Calculated properties

With LDA, we obtain for MgPb3O4 (I4mm) a ΔE_f of -1.61 eV per atom.
Calculations on tetragonal HfZrSi₂O₈ (I4̄m2) with PBE yield a ΔE_f of -3.10 eV per atom.